Simulation summary

compound, symmetry, system, functional, remark, result
Lu₂Sc₂Cu₄O₄SeS₃, I4mm, -, SevenNet-0 (machine-learned potential), -, volume per atom 14.5 Å^3/atom
Sc₃CP, Cmcm, "sulfur-for-carbon substitution (S_C), 1/6 substitution", r²SCAN, "doubtful: the average over energy may be far from the value at the Fermi level itself, and can even change the other way", average DOS within approximately ±0.4 eV of the Fermi level 0.666 states/eV per atom
ordered Si₀.₅Ge₀.₅C, Pmn2₁, -, LDA, -, average electron effective mass 0.36 mₑ
CrCo₃, -, "(0001) surface slab, approx. thickness 8 Å, Ir instead of the outermost Co", PBEsol, -, average DOS within approximately ±0.2 eV of the Fermi level 1.169 states/eV per atom; spin polarisation of the electronic states near the Fermi level 0.10 %
SiBiTe₃, R3̄, "two-dimensional crystal, 3 ML", MS1, -, electron affinity 3.90 eV
CsCO₃, R3̄c, "(112̄0) slab, 5.9 Å slab", r²SCAN+D3(BJ), -, workfunction 5.70 eV
Co₂PdNi₃, C2/m, "(100) slab, 8.2 Å slab", r²SCAN+rVV10, -, net magnetic moment μ 1.09 μ_B/atom
La₂In, Pnma, -, PBEsol, -, average DOS within approximately ±0.4 eV of the Fermi level 1.197 states/eV per atom
Bi₂In₂Ga₂Se₉, C2/m, -, HSE06+D3, -, ρ 6.446 g/cm3; mean nearest-neighbour distance 2.610 Å; lattice parameter along the a axis 20.48 Å; lattice parameter b 3.945 Å; cell length c 9.909 Å; β (conventional cell) 105.4 degrees
HfZr5Au2N2, I4/mmm, -, HSE06, -, v_t (polycrystal) 3.076 km/s; Debye temperature Θ_D from the average sound velocity 393.7 K
pyrite PtN₂, -, "niobium-for-platinum substitution (Nb_Pt), 1/8 substitution", HSE06, -, computed largest gap near E_F 1.005 eV; computed ε(lowest unoccupied) − ε(highest occupied) 1.005 eV; total magnetic moment per cell 1 μB; largest single-site spin moment (m_max) 0.756 μB
Y₆GeTe₃Se₂, C2/m, "(010) slab, 18.6 Å slab", r²SCAN, -, mean nearest-neighbour distance 2.887 Å; film thickness (nucleus to nucleus) 17.25 Å; shortest interatomic distance 2.732 Å
Ti₂VGe₂, P4/mbm, "(101) slab, 9.3 Å slab", rev-vdW-DF2, -, workfunction 3.97 eV
Sc3InN4, I4/mmm, "(100) surface, 4.5 Å film", r²SCAN, -, valence band maximum below the vacuum level 4.03 eV
Ag2CdGeSe3Te, Cm, "(010) surface, 4.2 Å film", GAM, -, valence band maximum below the vacuum level 5.43 eV
Ag₇Al, I4/mmm, -, EV93, -, average DOS within approximately ±0.2 eV of the Fermi level 0.272 states/eV per atom
HfSnO₄, -, "(001) surface slab, with a thickness of about 10 Å, orientation given in the ordered crystal's own axes", HSEsol, -, computed bandgap 3.92 eV
Cs2SrCdAs2, P-4m2, -, HSE06, -, computed largest gap near E_F 1.225 eV; computed ε(lowest unoccupied) − ε(highest occupied) 1.225 eV
IrPTe, Pbca, "(001) slab, 12.2 Å slab", r²SCAN, -, computed direct band gap 0.862 eV
In4P3Sb, P1, "Sn substituting for In (site 1 of 8), 1 in 16", MS1, "doubtful: the moment doesn't fit the electron count, so bands are partly filled on this k-mesh", total magnetic moment per cell 0.550 μB; largest single-site spin moment (m_max) 0.100 μB
Pd3Bi, Pmma, "(100) surface, 11.7 Å film", r²SCAN, -, computed bandgap 0.00 eV
La6IrTe2, P31m, "neutral Te vacancy, 27-atom cell", MVS, -, average DOS within approximately ±0.4 eV of the Fermi level 1.099 states/eV per atom
VCo2Si3, R3m, "(11-20) surface, 7.5 Å film", LDA, -, workfunction 4.90 eV
HfTaSnS₆, P3m1, "iodine-for-sulfur substitution (I_S) (site 3 of 6), 1/24 substitution", r²SCAN+D3(BJ), -, lattice parameter along the a axis 3.570 Å; cell length c 18.10 Å; average distance from the dopant site to its 3 nearest neighbors 2.976 Å; per-atom volume change ΔV/V_0 3.127 %